DFT results

Q: What does binary-encounter-Bethe (BEB) theory on Hartree-Fock orbitals with an ωB97M-V threshold give for gaseous SnMe3(CH2tBu) (name: trimethyl(neopentyl)tin) (remark: not checked against measurements)?
A: The total electron-impact ionization cross section at 10 eV is 0.169 Å², the total electron-impact ionization cross section at 12 eV is 0.932 Å², the total electron-impact ionization cross section at 15 eV is 3.03 Å², the total electron-impact ionization cross section at 20 eV is 9.11 Å², the total electron-impact ionization cross section at 30 eV is 17.8 Å² and the total electron-impact ionization cross section at 50 eV is 24.7 Å².

Task: estimate the binary-encounter-Bethe (BEB) theory on Hartree-Fock orbitals with an ωB97M-V threshold result for gaseous PGMEA (name: 1-methoxy-2-propyl acetate) (remark: not checked against measurements).
Answer: total electron-impact ionization cross section at 10 eV 0.00796 Å², total electron-impact ionization cross section at 12 eV 0.207 Å², total electron-impact ionization cross section at 15 eV 1.11 Å², total electron-impact ionization cross section at 20 eV 4.39 Å², total electron-impact ionization cross section at 30 eV 10.4 Å² and total electron-impact ionization cross section at 50 eV 16.1 Å²

Q: What does binary-encounter-Bethe (BEB) theory on Hartree-Fock orbitals with an ωB97M-V threshold give for gaseous Hf(NH2)3(NMe2) (name: triamido(dimethylamido)hafnium) (remark: not checked against measurements; Hartree-Fock's electronic state may differ from DFT's)?
A: The total electron-impact ionization cross section at 10 eV is 0.396 Å², the total electron-impact ionization cross section at 12 eV is 1.35 Å², the total electron-impact ionization cross section at 15 eV is 3.23 Å², the total electron-impact ionization cross section at 20 eV is 7.41 Å², the total electron-impact ionization cross section at 30 eV is 13.5 Å² and the total electron-impact ionization cross section at 50 eV is 18.6 Å².

Q: What does binary-encounter-Bethe (BEB) theory on Hartree-Fock orbitals with an ωB97M-V threshold give for gaseous InH3(NMe3) (name: trihydrido(trimethylamine)indium) (remark: not checked against measurements)?
A: The total electron-impact ionization cross section at 10 eV is 0.184 Å², the total electron-impact ionization cross section at 12 eV is 1.06 Å², the total electron-impact ionization cross section at 15 eV is 2.49 Å², the total electron-impact ionization cross section at 20 eV is 5.68 Å², the total electron-impact ionization cross section at 30 eV is 10.5 Å² and the total electron-impact ionization cross section at 50 eV is 14.5 Å².

Task: estimate the binary-encounter-Bethe (BEB) theory on Hartree-Fock orbitals with an ωB97M-V threshold result for gaseous Si(nPr)Cl2 (name: dichloro(propyl)silicon) (remark: not checked against measurements).
Answer: total electron-impact ionization cross section at 10 eV 0.266 Å², total electron-impact ionization cross section at 12 eV 0.528 Å², total electron-impact ionization cross section at 15 eV 1.97 Å², total electron-impact ionization cross section at 20 eV 5.93 Å², total electron-impact ionization cross section at 30 eV 11.5 Å² and total electron-impact ionization cross section at 50 eV 16.1 Å²

Task: estimate the binary-encounter-Bethe (BEB) theory on Hartree-Fock orbitals with an ωB97M-V threshold result for gaseous CoO (name: cobalt monoxide) (remark: not checked against measurements; Hartree-Fock's electronic state may differ from DFT's).
Answer: total electron-impact ionization cross section at 10 eV 0.181 Å², total electron-impact ionization cross section at 12 eV 0.450 Å², total electron-impact ionization cross section at 15 eV 0.984 Å², total electron-impact ionization cross section at 20 eV 1.86 Å², total electron-impact ionization cross section at 30 eV 3.09 Å² and total electron-impact ionization cross section at 50 eV 4.15 Å²

Q: What does binary-encounter-Bethe (BEB) theory on Hartree-Fock orbitals with an ωB97M-V threshold give for gaseous iBu (name: isobutyl radical) (remark: not checked against measurements)?
A: The total electron-impact ionization cross section at 10 eV is 0.197 Å², the total electron-impact ionization cross section at 12 eV is 0.402 Å², the total electron-impact ionization cross section at 15 eV is 1.17 Å², the total electron-impact ionization cross section at 20 eV is 3.49 Å², the total electron-impact ionization cross section at 30 eV is 7.10 Å² and the total electron-impact ionization cross section at 50 eV is 10.2 Å².

Task: estimate the binary-encounter-Bethe (BEB) theory on Hartree-Fock orbitals with an ωB97M-V threshold result for gaseous VEtCl3 (name: trichloro(ethyl)vanadium) (remark: not checked against measurements; Hartree-Fock's electronic state may differ from DFT's).
Answer: total electron-impact ionization cross section at 10 eV 0.179 Å², total electron-impact ionization cross section at 12 eV 0.526 Å², total electron-impact ionization cross section at 15 eV 2.14 Å², total electron-impact ionization cross section at 20 eV 6.14 Å², total electron-impact ionization cross section at 30 eV 11.7 Å² and total electron-impact ionization cross section at 50 eV 16.4 Å²